DFT results

We ran PET-OMat-S (machine-learned potential) on Ni3AgIn5 [No. 119] and found that its compression modulus is 76 GPa.

We ran PET-MAD-S 1.6 (machine-learned potential) on Cu2ZnGeSe4 [No. 40] and found that its compression modulus is 63 GPa.